DFT results

bromargyrite (AgBr); r²SCAN+rVV10; mass density 6.62 g cm⁻³; formation energy with respect to competing phases -53 meV/atom; cohesive energy per atom 2.76 eV per atom [experiment: density 6473 kg/m³ (cubic, 293 K), cohesive energy 2.5745 eV per atom (enthalpy of atomisation at 298 K)]